formula & space group & theory & result \\
\hline
SbAsF8 & P21/m & r2SCAN+rVV10 shifted to the HSE06 gap & direct absorption onset at α = 1 μm⁻¹ 5.65 eV; calculated E$_{onset}$ − E$_{g}$ 0.20 eV; direct absorption onset at α = 10 μm⁻¹ 5.84 eV; direct-transition absorption coefficient α(589 nm) 0.00 per μm; maximum theoretical PV efficiency for a 0.5-micrometer-thick absorber (direct absorption only) 0.0 % \\
CeMgPdSi$_{2}$ & I-4m2, No. 119 & r2SCAN meta-GGA & minimum Si–Si interatomic distance 2.36 angstrom; minimum Mg–Si interatomic distance 2.59 angstrom; minimum Pd–Si interatomic distance 2.59 angstrom; minimum Ce–Si interatomic distance 3.16 angstrom \\
LaMg2GeN & Cmcm & r2SCAN meta-GGA & mean net atomic charge of La from Bader analysis 1.73 e; mean net atomic charge of Mg from Bader analysis 1.58 e; mean net atomic charge of Ge from Bader analysis -2.80 e; mean net atomic charge of N from Bader analysis -2.11 e \\
BaAgW$_{2}$O$_{8}$ & P-1, No. 2 & r2SCAN meta-GGA & cell volume per atom 15.3 Å^3/atom \\
Ca$_{7}$Pd$_{2}$Au$_{2}$ & Imm2, No. 44 & r2SCAN meta-GGA & elastic constant C$_{11}$ 57.4 GPa; elastic constant C$_{12}$ 35.4 GPa; elastic constant C$_{13}$ 34.4 GPa; elastic constant C$_{22}$ 57.0 GPa; elastic constant C$_{23}$ 25.8 GPa; elastic constant C$_{33}$ 59.2 GPa \\
Cs2NaInBr4 & P2/m & HSE06 hybrid DFT & calculated band gap 3.45 eV \\
LaZn$_{2}$Ga & P6$_{3}$/mmc, No. 194 & r2SCAN meta-GGA & average Bader volume of La 23.5 Å³; average Bader volume of Zn 18.8 Å³; average Bader volume of Ga 22.3 Å³ \\
NaLiY2S4 & Imma & HSE06 hybrid DFT & calculated min. direct gap 3.00 eV; calculated SOC-corrected band gap 2.97 eV \\